{"formula": "Sn2AsTe", "sg": "R-3m", "case": "start: r²SCAN", "xc": "G0W0 from r2SCAN", "G0W0 electron lifetime at 2 eV [fs]": 15.2, "λ_IMFP of electrons at an energy of 2 eV (G0W0) [nm]": 18.4, "inelastic lifetime τ of 2 eV holes in the G0W0 approximation [fs]": 8.2, "inelastic mean free path (IMFP) of 2 eV holes from G₀W₀ [nm]": 7.7, "λ_IMFP of electrons at an energy of 5 eV (G0W0) [nm]": 2.8}
{"formula": "ordered Hf0.5Ti0.5N", "sg": "R-3m", "xc": "G0W0 from r2SCAN", "G0W0 electron lifetime at 2 eV [fs]": 3.4, "λ_IMFP of electrons at an energy of 2 eV (G0W0) [nm]": 1.3, "λ_IMFP of electrons at an energy of 5 eV (G0W0) [nm]": 0.7, "inelastic lifetime τ of 2 eV holes in the G0W0 approximation [fs]": 4.2, "inelastic mean free path (IMFP) of 2 eV holes from G₀W₀ [nm]": 3.6}
{"formula": "LiAg2Sb (lithium silver antimonide)", "sg": "Pmmn", "xc": "G0W0 from r2SCAN", "G0W0 electron lifetime at 2 eV [fs]": 15.3, "λ_IMFP of electrons at an energy of 2 eV (G0W0) [nm]": 12.5, "λ_IMFP of electrons at an energy of 5 eV (G0W0) [nm]": 2.5, "inelastic lifetime τ of 2 eV holes in the G0W0 approximation [fs]": 14.7, "inelastic mean free path (IMFP) of 2 eV holes from G₀W₀ [nm]": 10.1}
{"formula": "Al4Ge", "sg": "R-3m", "xc": "G0W0 from r2SCAN", "G0W0 electron lifetime at 2 eV [fs]": 13.2, "λ_IMFP of electrons at an energy of 2 eV (G0W0) [nm]": 18.2, "λ_IMFP of electrons at an energy of 5 eV (G0W0) [nm]": 3.9, "inelastic lifetime τ of 2 eV holes in the G0W0 approximation [fs]": 17.1, "inelastic mean free path (IMFP) of 2 eV holes from G₀W₀ [nm]": 22.7}
{"formula": "intermetallic Au3Sn2", "sg": "R-3m", "xc": "G0W0 from r2SCAN", "G0W0 electron lifetime at 2 eV [fs]": 8.5, "λ_IMFP of electrons at an energy of 2 eV (G0W0) [nm]": 11.4, "λ_IMFP of electrons at an energy of 5 eV (G0W0) [nm]": 3.5, "inelastic lifetime τ of 2 eV holes in the G0W0 approximation [fs]": 13.2, "inelastic mean free path (IMFP) of 2 eV holes from G₀W₀ [nm]": 13.5}
{"formula": "Ba3P (barium phosphide)", "sg": "P-31m", "case": "start: r²SCAN", "xc": "G0W0 from r2SCAN", "G0W0 electron lifetime at 2 eV [fs]": 1.5, "λ_IMFP of electrons at an energy of 2 eV (G0W0) [nm]": 0.4, "inelastic lifetime τ of 2 eV holes in the G0W0 approximation [fs]": 4.6, "inelastic mean free path (IMFP) of 2 eV holes from G₀W₀ [nm]": 0.3, "λ_IMFP of electrons at an energy of 5 eV (G0W0) [nm]": 0.2}
{"formula": "Be2GaC (beryllium gallium carbide)", "sg": "P-3m1", "xc": "G0W0 from r2SCAN", "G0W0 electron lifetime at 2 eV [fs]": 10.7, "λ_IMFP of electrons at an energy of 2 eV (G0W0) [nm]": 9.2, "λ_IMFP of electrons at an energy of 5 eV (G0W0) [nm]": 2.8, "inelastic lifetime τ of 2 eV holes in the G0W0 approximation [fs]": 14.7, "inelastic mean free path (IMFP) of 2 eV holes from G₀W₀ [nm]": 12.7}
{"formula": "ordered SnSb0.5As1.5", "sg": "I4/mmm", "xc": "G0W0 from r2SCAN", "G0W0 electron lifetime at 2 eV [fs]": 13.0, "λ_IMFP of electrons at an energy of 2 eV (G0W0) [nm]": 16.6, "λ_IMFP of electrons at an energy of 5 eV (G0W0) [nm]": 2.8, "inelastic lifetime τ of 2 eV holes in the G0W0 approximation [fs]": 9.3, "inelastic mean free path (IMFP) of 2 eV holes from G₀W₀ [nm]": 10.2}